Calculated properties

According to DFT (PBEsol), FeIrScB2 (I-4m2) has an average volume per atom of 11.2 Å³/atom. According to HSE06 hybrid DFT, Rh7Tl (Fm-3m) has an average volume per atom of 14.4 Å³/atom.